1. CuSbS2 (space group R3m): PBE (remark: doubtful) unit cell dimension c 21.60 Å
2. ordered GaP0.5As0.5 (space group P3m1), (10-10) in-plane biaxial strain of -3%: PBEsol unit cell dimension c 6.252 Å, calculated density 4.985 g cm⁻³, ⟨d_NN⟩ 2.341 Å, minimum first-shell distance around Ga 2.317 Å, longest Ga–neighbour distance in the first coordination sphere 2.404 Å, strain component in the direction normal to (10-10) 1.828 %
3. W2CuAl5 (space group P4/mmm), -0.8% uniaxial strain along [100]: r2SCAN unit cell dimension c 8.187 Å, calculated density 8.152 g cm⁻³, ⟨d_NN⟩ 2.654 Å, minimum first-shell distance around Cu 2.654 Å, longest Cu–neighbour distance in the first coordination sphere 2.720 Å, mean lateral strain ε_lat 0.258 %
4. LiMnS2 (space group R-3m), -2.25% biaxial strain in the (10-10) plane: PBE (remark: not the ground state) unit cell dimension c 17.69 Å, calculated density 3.288 g cm⁻³, ⟨d_NN⟩ 2.451 Å, minimum first-shell distance around Mn 2.407 Å, longest Mn–neighbour distance in the first coordination sphere 2.546 Å, strain component in the direction normal to (10-10) 2.395 %
5. YScO3 (space group P63/mmc), (10-10) in-plane biaxial strain of -1.2%: PBE unit cell dimension c 12.21 Å, calculated density 4.471 g cm⁻³, ⟨d_NN⟩ 2.100 Å, minimum first-shell distance around O 2.051 Å, longest O–neighbour distance in the first coordination sphere 2.308 Å, strain component in the direction normal to (10-10) 1.104 % [experimental value: unstrained YScO3 (perovskite, Pnma): density = 4.931 g/cm³ (from unit-cell volume)]
6. LiOH (space group P4/nmm), -0.75% uniaxial strain along [100]: PBE+D3(BJ) unit cell dimension c 4.078 Å, calculated density 1.597 g cm⁻³, ⟨d_NN⟩ 1.293 Å, minimum first-shell distance around H 0.969 Å, longest H–neighbour distance in the first coordination sphere 0.969 Å, mean lateral strain ε_lat 0.222 % [experimental value: unstrained LiOH (P4/nmm): density = 1.46 g/cm³ (293 K); unstrained LiOH (tetragonal, P4/nmm): a = 3.55, c = 4.35 Å]
7. TiTaCo6 (space group P4/mmm), -2% uniaxial strain parallel to [100]: PBEsol unit cell dimension c 7.149 Å, calculated density 10.82 g cm⁻³, ⟨d_NN⟩ 2.481 Å, minimum first-shell distance around Co 2.474 Å, longest Co–neighbour distance in the first coordination sphere 2.554 Å, mean lateral strain ε_lat 0.715 %
8. ordered RuGe0.75Si0.25 (space group R3), (11-20) in-plane biaxial strain of -1%: PBE unit cell dimension c 8.249 Å, calculated density 9.571 g cm⁻³, ⟨d_NN⟩ 2.436 Å, minimum first-shell distance around Ge 2.447 Å, longest Ge–neighbour distance in the first coordination sphere 3.070 Å, strain component in the direction normal to (11-20) 0.739 %